Simulation summary

Crystal, System, Method, Remark, E_seg vs. substitutional solute in bulk Ir (E_seg < 0: segregation favored) [eV]
Sn at the Ir(111)/α-quartz SiO2(0001) coincidence interface with O-terminated SiO2, "substitutional on Ir (0.2 Å from the interface plane, one solute per 0.83 nm²), 13:4 commensurate cells, misorientation 13.9°, SiO2 strains -0.4% and -0.4%", r2SCAN, "not checked against measurements; an idealized interface, with no sites tried inside the SiO2; the partner has distorted", -1.81
Ru solute at the Σ7(321)[-111] STGB of fcc Ir, "solute swapped for an Ir atom 2.5 Å from the plane of the boundary, one per 0.83 nm² of boundary area", r2SCAN, this method missed its lab check, 0.11
Ag at the coherent interface of Ir(111) with Ru(0001), "substituting for Ir 3.3 Å from the interface plane, one solute atom per 0.77 nm², matched at 1:1 surface cells, rotated by 0°, Ru strained by 0.5% and 0.5%", r2SCAN, "not checked against measurements; an idealized interface, with no sites tried inside the Ru", -0.11
Co at the coincidence interface of Ir(111) with TiN(001), "substituting on the most open Ir site, one solute atom per 1.02 nm², matched at 16:11 surface cells, rotated by 4.3°, TiN strained by 3.6% and 0.3%", r2SCAN, "not checked against measurements; an idealized interface, with no sites tried inside the TiN", 0.02